Within vdW-DF2, CoAu5 [Cmmm] (remark: not the ground state) is found to have an E_f of 0.12 eV/atom. Within MS-B86bl, W2TiMoS8 [Pmm2] (remark: doubtful: it includes the strain energy of another functional's geometry) is found to have an E_f of -0.77 eV/atom. Within PBEsol, PtPd6Cu [Fm-3m] is found to have an E_f of -0.05 eV/atom. Within PBEsol, InAl2As2Sb [Pm] is found to have an E_f of -0.23 eV/atom. Na2YLiI5Br [P1] was studied in HSE06, where its E_f equals -1.62 eV/atom. Within BEEF-vdW, Mo2GeSi3 [P4mm] is found to have an E_f of -0.36 eV/atom. Hf2PtNi [Amm2] was studied in LDA, where its E_f equals -0.83 eV/atom. Within LDA, BaSrAg4 [Immm] (remark: doubtful: it includes the strain energy of another functional's geometry) is found to have an E_f of -0.21 eV/atom. CsSnGaF6 [P1] was studied in PBEsol, where its E_f equals -2.60 eV/atom. ordered Hf0.5Zr0.5VSi [I4mm] was studied in MS0 (remark: doubtful: it includes the strain energy of another functional's geometry), where its E_f equals -0.67 eV/atom. Within HSE06, Zr2InN MAX phase (remark: doubtful: it includes the strain energy of another functional's geometry) is found to have an E_f of -1.19 eV/atom. Hg6Se4TeS [Cm] was studied in N12, where its E_f equals -0.15 eV/atom. BaSrAl3GaO8 [P3] was studied in PBEsol, where its E_f equals -2.89 eV/atom. Cd4TeS3 [P-43m] was studied in WC (remark: doubtful: it includes the strain energy of another functional's geometry), where its E_f equals -0.52 eV/atom. Within r2SCAN+SOC, HfTa2W3 [Cmm2] is found to have an E_f of 0.07 eV/atom. Sc2PdAu3 [P4mm] was studied in r²SCAN, where its E_f equals -0.89 eV/atom. W2VMo [Fm-3m] was studied in MACE-MPA-0 (machine-learned potential), where its E_f equals -0.09 eV/atom. Within HSE06, TaNiGe [Pnma] (remark: doubtful: it includes the strain energy of another functional's geometry) is found to have an E_f of -0.51 eV/atom. Within HSE06, Pd2CuIn [I4/mmm] is found to have an E_f of -0.59 eV/atom. Ba2AlAsO6 [Fm-3m] was studied in rSCAN, where its E_f equals -2.59 eV/atom. Within PET-OMat-S (machine-learned potential), VB3 [R-3m] is found to have an E_f of -0.41 eV/atom. CrNiIrPt [Pmmm] was studied in PBEsol, where its E_f equals -0.12 eV/atom. SrRhNi [Imma] was studied in PET-OMat-S (machine-learned potential), where its E_f equals -0.15 eV/atom. Ta2HfW5 [Pmm2] was studied in PET-OMAD-S (machine-learned potential), where its E_f equals 0.12 eV/atom.